First-principles data

* IrF3 (R-3c), V on Ir's site: r²SCAN with HSE06 band edges (remark: further charges may be stable) no. of unpaired e⁻ (charge 0) 2, no. of unpaired e⁻ (charge -1) 3
* Mg₃MoN₄ (Pmn2₁), Al_Mg, 4b lattice site, (x, y, z) = (0.25, 0.33, 0.5), host decomposition phases as chemical reservoirs: r²SCAN with HSE06 band edges (remark: further charges may be stable) defect formation energy at the valence band maximum (q = +1) -1.65 eV, defect formation energy at the valence band maximum (q = 0) 1.66 eV
* Ca3Rh8B6 (Fmmm), dilute Cu solute: DFT-r2SCAN (remark: it replaces Rh; with a chemical potential of -0.71 eV for the replaced atom) dissolution energy from the elemental solute 0.77 eV
* Mn₃WO₆(011̄2) surface (R3̄), terminated by MnO₂ over Mn: r²SCAN+U specific surface energy 0.92 J m-2